Calculated properties

gaseous SiH3OO, name: silylperoxyl radical by ωB97X-D3(BJ) -> Hirshfeld charge of the SiH3 group 0.22 e, lowest Hirshfeld (stockholder) charge at any one oxygen centre -0.13 e, most positive Hirshfeld charge on a single O atom -0.09 e, Hirshfeld Nα − Nβ for the SiH3 group 0.03, lowest Hirshfeld spin population on a single O atom 0.27, max. Hirshfeld spin on any one O atom 0.70